First-principles data

[r²SCAN on r²SCAN+rVV10 geometries] amorphous SiO₂ network averaging 1/6 OH group per Si atom (model stoichiometry Si₃₆O₇₅H₆), reaction Si-O + HBr → Si-Br + H-O of one molecule with one Si-O bond, search over bonds of this kind, lowest result (remark: the same calculation in r2SCAN+rVV10 missed its lab check on reaction energies; the glass is a bond-switching model): reaction energy (from the free gas and the empty glass, negative if favourable) = 0.20 eV
[rev-vdW-DF2] reaction Rh(cyclo[CCHCHCHCH])* → Rh* + cyclo[CCHCHCHCH]* on Si-terminated MnP-type RhSi(011) (axes b < a < c) precovered with 15.2 Si per nm², A = 1.58 nm² (remark: this method puts whole depositions too far uphill; the surface itself rearranges; an adsorbed state may be short-lived): reaction energy (each species adsorbed separately) = 0.48 eV
[HSE06-D3(BJ)//r²SCAN+rVV10] otherwise clean InSb(110) surface, reaction H* + H* → H2(g) (recombinative desorption) at two top atoms that face each other across a trough (In-H and Sb-H), surface supercell of 1.80 nm² (remark: not checked against measurements): reaction energy (to the separated products) = -0.59 eV, reaction energy (to the adsorbed products, before desorption) = -0.69 eV, desorption energy of the gaseous product = 0.10 eV
[rev-vdW-DF2] H loss from CH₃OH* to give CH₂OH* and H* on the Si-terminated (210) facet of HfSi (axis convention b < c < a) (remark: not checked against measurements): reaction energy (each species adsorbed separately) = 0.71 eV